Calculated properties

GaN, Fe(Ga)–H(i) complex, charge 0, spin 2, about Cs symmetry, nucleus: Ga with 4 N at 1.93 to 1.95 Å, 3.24 Å from the atom with the most spin, mean of 2 alike
functional: DD-PBE0 on HSE06 geometries
⁶⁹Ga quadrupole coupling constant: -3.24 MHz
local spin population from Voronoi analysis: 0.010 electrons

GaInO4Zn (space group P2/m, #10), Si(Ga)–Zn(Ga) complex, Ga and Zn ordered in rows, charge +1, spin 1/2, about C1 symmetry, nucleus: Ga with 5 O at 1.85 to 2.14 Å, 1.94 Å from the atom with the most spin
functional: HSE06
⁶⁹Ga quadrupole coupling constant: 18.1 MHz
nuclear quadrupole coupling asymmetry η: 0.85
local spin population from Voronoi analysis: -0.011 electrons
s-orbital spin population in the atom's PAW sphere: -0.004 electrons
p-projected spin magnetization within the atom's PAW sphere: -0.009 electrons
d-orbital spin population in the atom's PAW sphere: -0.001 electrons

β-Ga2O3 (space group C2/m), Ge on Ga's site next to a vacancy of Ga, charge 0, spin 1, on the Ga site with 4 O at a mean 1.84 Å and the Ga site with 4 O at a mean 1.84 Å, about C2h symmetry, nucleus: Ga with 6 O at 1.92 to 2.08 Å, 1.98 Å from the atom with the most spin, mean of 4 alike
functional: PBEsol on HSE06 geometries
⁶⁹Ga quadrupole coupling constant: 10.6 MHz
local spin population from Voronoi analysis: -0.006 electrons